{"compound": "TiSi2O6", "space_group": "C2, No. 5", "system": "uniaxial [010] strain of +2%, laterally clamped", "method": "r²SCAN", "theoretical smallest valence-to-conduction band gap at the same k-point [eV]": 4.834}
{"compound": "Ru2Cu3", "space_group": "R-3m, No. 166", "system": "-1.5% biaxial strain in (0001), no Poisson relaxation", "method": "LAK", "density of states within about 0.2 eV of the Fermi energy [states/eV per atom]": 0.722}
{"compound": "TaVS5", "space_group": "I4mm, No. 107", "method": "PBEsol", "lattice parameter a [angstrom]": 6.248, "lattice parameter c [angstrom]": 11.07, "density [g/cm³]": 3.013, "mean nearest-neighbor separation [angstrom]": 2.210, "minimum distance from V to its nearest neighbors [angstrom]": 2.160, "first-shell V bond distance (max.) [angstrom]": 2.225}
{"compound": "KScBiTaO6", "space_group": "P4mm, No. 99", "method": "PBE", "E_form [eV per atom]": -2.19}
{"compound": "CrPdOSe", "space_group": "Pm, No. 6", "method": "LDA", "mean atomic volume [Å^3/atom]": 13.5}
{"compound": "VN", "space_group": "Fm-3m, No. 225", "system": "under 10 GPa", "measured": "VN (NaCl type, Fm-3m) at ambient pressure: band gap = 0 eV (a metal, no gap)", "method": "revTPSS", "theoretical E_gap [eV]": 0.00}
{"compound": "ordered Ga0.25In0.75Sb", "space_group": "Amm2, No. 38", "method": "rev-vdW-DF2", "E_form [eV per atom]": -0.08}
{"compound": "ordered NbAs0.25P0.75", "space_group": "C2, No. 5", "method": "PET-MAD-S 1.6 (machine-learned potential)", "VRH shear modulus G [GPa]": 97.32, "isotropic Young's modulus in the Voigt–Reuss–Hill (VRH) scheme [GPa]": 244.6}
{"compound": "LiBiGe2P4", "space_group": "I-4, No. 82", "method": "PET-OMat-S (machine-learned potential)", "E_form [eV per atom]": -0.04}
{"compound": "Li3AlGa2S3Se3", "space_group": "Cm", "system": "on the lattice of In3AlGa2S3Se3", "method": "r²SCAN", "theoretical E_gap [eV]": 1.51}
{"compound": "Ni5Pd", "space_group": "P-3m1, No. 164", "method": "EAM (force field)", "remark": "without LO-TO splitting", "highest phonon wavenumber at q = 0 (without LO–TO splitting) [cm-1]": 304}
{"compound": "AlGaAs2", "space_group": "P3m1", "method": "PBE", "m_e* [m₀]": 0.05}